polar orthorhombic HfO2 (space group 29) with cation-site Mg at 3.12% and compensating O vacancies on 1.56% of the O sublattice (-2% biaxial strain relative to the polar phase's (111) plane, lowest-energy orientation for this phase, one Hf31MgO63 SQS cell) was studied in r2SCAN+rVV10, where its mean Bader charge of Mg equals 1.76 e, its mean Bader charge of Hf equals 2.72 e and its mean Bader charge of O equals -1.37 e.

Within r2SCAN+rVV10, cation-substituted wurtzite AlN with 12.5 Mg and 12.5 Zr atoms per 100 cation sites and the dopants filling neighboring c-plane layers one at a time (Al36Mg6Zr6N48 supercell, cell shape and volume relaxed to zero stress) is found to have a mean Bader charge of Mg of 1.68 e, a mean Bader charge of Al of 2.49 e, a mean Bader charge of Zr of 2.21 e and a mean Bader charge of N of -2.36 e.

Within r2SCAN+rVV10, Mg-doped antipolar orthorhombic Pbca ZrO2 with 3.12% Mg on the cation sites and 1.56% charge-compensating O vacancies on the O sites (+3% biaxial strain relative to the polar phase's (111) plane, lowest-energy orientation for this phase, one Zr31MgO63 SQS cell) is found to have a mean Bader charge of Mg of 1.77 e, a mean Bader charge of Zr of 2.69 e and a mean Bader charge of O of -1.35 e.

polar orthorhombic HfO2 (space group 29) with cation-site Mg at 6.25% and compensating O vacancies on 3.12% of the O sublattice ((111) film, biaxial strain ε = 0%, one quasi-random cation arrangement in a Hf30Mg2O62 cell) was studied in r2SCAN+rVV10, where its mean Bader charge of Mg equals 1.77 e, its mean Bader charge of Hf equals 2.72 e and its mean Bader charge of O equals -1.38 e.

Within r2SCAN+rVV10, monoclinic (P21/c) Hf0.5Zr0.5O2 with Mg on 6.25% of the cation sites and compensating vacancies on 3.12% of the O sites (clamped to the polar phase's (001) plane at -2% biaxial strain, in its own lowest orientation, one quasi-random Hf15Zr15Mg2O62 cell) is found to have a mean Bader charge of Mg of 1.76 e, a mean Bader charge of Hf of 2.71 e, a mean Bader charge of Zr of 2.67 e and a mean Bader charge of O of -1.36 e.

monoclinic (P21/c) Hf0.5Zr0.5O2 with Mg on 3.12% of the cation sites and W on 3.12% of the cation sites (stress-free, one quasi-random Hf15Zr15MgWO64 cell) was studied in r2SCAN+rVV10, where its mean Bader charge of Mg equals 1.78 e, its mean Bader charge of Hf equals 2.72 e, its mean Bader charge of Zr equals 2.68 e, its mean Bader charge of W equals 3.14 e and its mean Bader charge of O equals -1.34 e.

magnesium-doped ZrO2, monoclinic P21/c polymorph, 3.12% cation-site substitution, 1.56% of O sites vacant as compensation (relaxed lattice parameters and positions (zero stress), one Zr31MgO63 SQS, no configurational averaging) was studied in r2SCAN+rVV10, where its mean Bader charge of Mg equals 1.77 e, its mean Bader charge of Zr equals 2.68 e and its mean Bader charge of O equals -1.35 e.

Within r2SCAN+rVV10, monoclinic (P21/c) Hf0.5Zr0.5O2 with Mg on 3.12% of the cation sites and compensating vacancies on 1.56% of the O sites (clamped to the polar phase's (001) plane at 0% biaxial strain, in its own lowest orientation, one quasi-random Zr16Hf15MgO63 cell) is found to have a mean Bader charge of Mg of 1.77 e, a mean Bader charge of Hf of 2.72 e, a mean Bader charge of Zr of 2.68 e and a mean Bader charge of O of -1.35 e.

Within r2SCAN+rVV10, monoclinic (P21/c) ZrO2 with Mg on 9.38% of the cation sites and compensating vacancies on 4.69% of the O sites (stress-free, one quasi-random Zr29Mg3O61 cell) is found to have a mean Bader charge of Mg of 1.77 e, a mean Bader charge of Zr of 2.67 e and a mean Bader charge of O of -1.36 e.

Within r²SCAN, a random wurtzite Zn0.667Mg0.333O alloy is found to have a mean Bader charge of Mg of 1.74 e, a mean Bader charge of Zn of 1.28 e and a mean Bader charge of O of -1.43 e.